Computed values

rev-vdW-DF2 run on trigonal ScTiSnN [P-3m1, #164] finished: average volume per atom = 15.6 Å³ per atom
TPSS run on tetragonal Mg4Sb2O [I4/mmm, #139] (remark: doubtful: the gap is so narrow that the bands may be inverted) finished: electron effective mass m* = 0.24 m0
HSE06 run on AgHg2InSe3S [Cm] finished: calculated E_gap = 0.53 eV
LDA run on cubic ZnY3N [Pm-3m, #221] finished: average DOS within approximately ±0.2 eV of the Fermi level = 0.811 states/eV per atom
MACE-MPA-0+D3(BJ) (machine-learned potential) run on cubic ordered Cd0.75Zn0.25O [P-43m, #215], +0.5% biaxial strain parallel to (110) finished: average volume per atom = 15.4 Å³ per atom
PBEsol run on monoclinic AuAs [P21/m, #11] finished: average nearest-neighbor distance at the 6-coordinate As site = 2.712 angstrom
PBEsol run on trigonal Zr2C [P-3m1, #164] finished: resistivity ρ at 300 K = 24.9 μΩ-cm
EAM (force field) run on TiPd7 [I4/mmm] finished: incompressibility = 164 GPa